Calculations on the band of the bend of CH bonded to two C and Ru (the 8th highest in wavenumber of 8 such; 2 modes per cell) at the reacting site after the step Ru(chd)(CO)3 → Ru(chd)(CO)2* + CO (chd = 1,3-cyclohexadiene) on α-cristobalite SiO2(101) with 4.9 single silanols per nm² (1.6 nm² cell) with r2SCAN+rVV10 (remark: not checked against measurements; the product may have lower forms) yield an infrared intensity per cell for polarization perpendicular to the surface of 21 km/mol.